Computed values

## 4H-silicon carbide (space group P6$_{3}$mc), interstitial H next to interstitial O, 4H polytype, charge state -1, point group Cs
r2SCAN results
remark: the structure may be metastable in r2SCAN
d$_{min}$(H–Si) at the defect: 1.509 angstrom
d(O–C) at the defect: 1.407 angstrom
total spin magnetic moment: 0 μB